Simulation summary

Formula & Symmetry & Functional & Remark & Formation energy [eV per atom] & measured \\
\hline
half-Heusler ScNiSb & - & DFT-PBEsol & - & -0.95 & - \\
Sc3SnO & P4/mbm & BEEF-vdW & doubtful: it includes the strain energy of another functional's geometry & -1.51 & - \\
TiCo2Al3 & No. 123 & DFT-PBEsol & - & -0.54 & - \\
CaLaNiCu & No. 38 & optPBE-vdW & doubtful: it includes the strain energy of another functional's geometry & -0.27 & - \\
ScHfCoZn & No. 99 & DFT-r2SCAN & - & -0.36 & - \\
BaEuH2Cl2 & No. 74 & vdW-DF2 & - & -1.78 & - \\
Ti2Rh3Cu & No. 164 & rev-vdW-DF2 & doubtful: it includes the strain energy of another functional's geometry & -0.67 & - \\
ordered SrBa1.5Ca0.5NSb & No. 69 & vdW-DF2 & - & -0.98 & - \\
RbNa2Au3BiSb & No. 160 & SOGGA11 & - & -0.27 & - \\
HfNb4C3 & No. 194 & mBEEF & doubtful: it includes the strain energy of another functional's geometry & -0.49 & - \\
ordered ZnS0.75Te0.125Se0.125 & No. 6 & optB88-vdW & doubtful: it includes the strain energy of another functional's geometry & -0.82 & - \\
V4AgAuS8 & No. 8 & PET-MAD-S 1.6 (machine-learned potential) & - & -0.93 & - \\
NiTeS & No. 156 & MACE-MPA-0 (machine-learned potential) & doubtful: it includes the strain energy of another functional's geometry & -0.20 & - \\
Cr5Fe3 & No. 65 & r²SCAN+rVV10 & doubtful: the run may have ended in a false, metastable or unconverged electronic or spin state & 0.18 & - \\
ordered Cs0.5Rb0.5NbN2 & No. 216 & rSCAN & doubtful: it includes the strain energy of another functional's geometry & -0.99 & - \\
ordered Ba0.5Sr0.5HBr2 & No. 6 & RPA@r²SCAN & - & -1.93 & - \\
BaSr2Zr2PbO9 & No. 156 & SCAN & - & -3.07 & - \\
ordered Nb3Se0.5S1.5 & No. 38 & rev-vdW-DF2 & - & -0.79 & - \\
stannite-type Cu2HgGeTe4 & - & r²SCAN+rVV10 & - & -0.12 & - \\
Ba2CoWO6 & No. 225 & DFT-r2SCAN & - & -2.62 & - \\
Na3Bi & P-3c1 & r²SCAN+D4 & - & -0.49 & Na3Bi (P63/mmc): formation enthalpy = -190.5 kJ/mol \\
TiRhSi & Pnma & DFT-r2SCAN & - & -1.03 & - \\
Au3InSbBi & No. 11 & DFT-PBEsol & - & -0.07 & - \\
V3Mo2 & R-3m & DFT-HSE06 & doubtful: it includes the strain energy of another functional's geometry & -0.13 & - \\
PbCd2Sn2Te5 & Cm & MS0 & doubtful: it includes the strain energy of another functional's geometry & -0.27 & - \\
CaIrPtSi2 & No. 129 & DFT-r2SCAN & - & -1.03 & - \\
InAl5P2Sb4 & Cm & DFT-PBEsol & - & -0.18 & - \\
Ga3P2As & C2/m & DFT (LDA) & doubtful: it includes the strain energy of another functional's geometry & -0.23 & - \\
ThNpO2Se2 & No. 74 & MACE-MPA-0 (machine-learned potential) & - & -2.59 & - \\
Mg2AgGaSe4 & No. 121 & DFT-PBEsol & - & -0.81 & - \\
Y3AgPd2Si2Ge & No. 38 & MS-B86bl & doubtful: it includes the strain energy of another functional's geometry & -0.87 & - \\
PdAg8 & I4/mmm & DFT-r2SCAN & - & -0.04 & - \\